| Formula | Symmetry | System | Method | Remark | Result |
|---|---|---|---|---|---|
| orthorhombic Sn₃SiGe₄C₈ | #42 | - | DFT-PBEsol | - | Hill-averaged shear modulus G_H 123.0 GPa; E_Hill 296.4 GPa; highest phonon frequency at q = 0 for the cell used in the calculation 778.7 cm^-1; enthalpy of mixing ΔH_mix from the P4̄m2 end members SiGeC₂ and SnGeC₂ 5.272 meV atom⁻¹; Poisson's ratio (Voigt–Reuss–Hill average) 0.205; Vickers hardness H_V from an empirical formula 18.57 GPa |
| orthorhombic MgPb₂Sn₂Se₅ | #44 | (010)-oriented surface, film 12.0 angstroms in thickness | DFT-HSE06 | - | calculated lowest direct bandgap 1.361 eV |
| tetragonal Na₂CdTiO₄ | #82 | (100)-oriented surface, film 10.2 angstroms in thickness | DFT-r2SCAN | - | ionization energy 6.2 eV |
| tetragonal V₂Mo | #139 | (110)-oriented surface, film 8.5 angstroms in thickness | DFT-r2SCAN | - | surface energy per unit area 2.7 J m⁻² |
| tetragonal YNiP₂ | #119 | - | DFT-PBEsol | - | average DOS within approximately ±0.4 eV of the Fermi level 0.329 states/eV per atom |
| Sc2Rh5P2 | P4/mmm | neutral Sc interstitial, 36-atom cell, from the pure elements | DFT-HSE06 | doubtful: it includes the strain energy of another functional's geometry | formation energy E_f 3.7 eV |
| monoclinic Zr₂CoS₄ | #8 | (010)-oriented surface, film 8.9 angstroms in thickness | DFT-PBEsol | - | average DOS within approximately ±0.2 eV of the Fermi level 0.397 states/eV per atom; spin polarization P close to the Fermi level -64.66 %; largest single-site spin moment (m_max) 1.407 μ_B |
| orthorhombic NbNi₂ | #63 | (100)-oriented surface, film 7.8 angstroms in thickness | DFT-HSE06 | - | electron work function 5.4 eV |
| trigonal TiNbCSn | #164 | neutral Nb on the Ti site (NbTi), 32-site supercell | DFT-r2SCAN | - | average outward displacement of the defect's nearest neighbors 0.024 Å; maximum atomic displacement in the host lattice 0.024 Å |
| monoclinic Mg₂CdTe₃ | #9 | - | PET-OMat-S (machine-learned potential) | - | E_f -0.7 eV per atom |
| monoclinic K₂YSbTe₄ | #10 | - | DFT (LDA) | - | calculated maximum gap around the Fermi energy 1.178 eV; calculated energy separation between the highest filled and lowest empty states 1.178 eV |
| orthorhombic SrHN | #63 | (001)-oriented surface, film 8.1 angstroms in thickness | HISS | - | calculated VBM–CBM gap 2.5 eV |
| monoclinic HfSn₃O₈ | #3 | F at the O position (FO) (site 4 of 4), substitution level 1/16 | DFT-r2SCAN | - | lattice parameter a 4.836 Å; unit-cell parameter b 5.790 Å; cell length c 5.282 Å; avg. dopant–NN distance (3 neighbors) 2.226 Å; relative change in volume per atom 2.892 % |
| trigonal Mg₆Ir₂Ag | #164 | (0001)-oriented surface, film 8.5 angstroms in thickness | optB86b-vdW | - | electron work function 3.4 eV |
| tetragonal Rb₂TeCl₂Br₄ | #87 | (101)-oriented surface, film 6.1 angstroms in thickness | r2SCAN+D4 | - | electron affinity (EA) 3.7 eV |
| tetragonal Nb₅Se₄ | #87 | (110)-oriented surface, film 20.9 angstroms in thickness | DFT-PBEsol | - | average DOS within approximately ±0.2 eV of the Fermi level 0.525 states/eV per atom |
| tetragonal V₄MoIr₅ | #123 | (101)-oriented surface, film 10.8 angstroms in thickness | DFT-r2SCAN | - | average DOS within approximately ±0.2 eV of the Fermi level 0.848 states/eV per atom |
| tetragonal RbNaMg₂Bi₂ | #99 | Li at the Mg position (LiMg), substitution level 1/8 | DFT-HSE06 | doubtful | total spin magnetic moment of the cell 0.000 μ_B; largest single-site spin moment (m_max) 0.000 μ_B |
| orthorhombic SnSiO₄ | #65 | - | DFT-HSE06 | - | calculated maximum gap around the Fermi energy 4.250 eV; calculated energy separation between the highest filled and lowest empty states 4.250 eV |
| CsKTeCl4I2 | I-4m2 | - | DFT-PBEsol | - | threshold energy for strong absorption (10 per micrometer) 2.119 eV; reflectance at 589 nm 29.68 %; RI at 589 nm 3.340; k (589 nm) 0.405; RI at 193 nm 2.100; k (193 nm) 0.534 |
| ZrTa5C6 | Cmmm | (010) surface, 13.4 Å film | mTASK | - | average DOS within approximately ±0.2 eV of the Fermi level 0.255 states/eV per atom |
| NaAlI4 | I-4 | (100) surface, 17.8 Å film | DFT (LDA) | - | ionization energy 6.6 eV |
| Au₈Sb | - | (110) film, roughly 13 Å in thickness, outermost Au sites occupied by Cu | HISS | - | average DOS within approximately ±0.2 eV of the Fermi level 0.264 states/eV per atom |
| Sn8TeS7 | Cm | - | rev-vdW-DF2 | - | atomic volume 26 Å3/atom |
| MnCo5 | P4/mmm | - | PBEsol+DMFT | - | max. long-lived d moment (PM state) 0.910 μ_B; maximum instantaneous local moment of a d shell 2.256 μ_B; quasiparticle mass enhancement 1.978 |
| trigonal MgZnMo₂N₄ | #164 | - | DFT-HSE06 | - | calculated maximum gap around the Fermi energy 1.390 eV; calculated energy separation between the highest filled and lowest empty states 1.390 eV |
| orthorhombic Zr₆N₂O | #58 | neutral B interstitial (Bᵢ), relative to the pure elements, supercell of 36 atoms | BEEF-vdW | doubtful: it includes the strain energy of another functional's geometry | formation energy E_f -0.6 eV |
| CaLa2Ag6 | P6/mmm | - | rMS-RPBEl | - | average DOS within approximately ±0.4 eV of the Fermi level 0.646 states/eV per atom |
| triclinic Y₅SiSe₅ | #2 | neutral Y-site vacancy (VY) (site 3 of 3), 33-site supercell | DFT-PBEsol | doubtful: it relaxed to a cell whose proportions differ from the given one's by over 8% | average DOS within approximately ±0.4 eV of the Fermi level 0.168 states/eV per atom |
| rhombohedral CoCu | #166 | (101̄1)-oriented surface, film 8.5 angstroms in thickness | SevenNet-l3i5 (machine-learned potential) | - | surface energy per unit area 2.0 J m⁻² |
| orthorhombic Zr₅CN₄ | #71 | - | DFT-r2SCAN | - | E_f -1.8 eV per atom |
| trigonal Pt₂Bi₃Te | #147 | Se at the Te position (SeTe), substitution level 1/6 | DFT-PBEsol | - | energy of substitution 0.1 eV |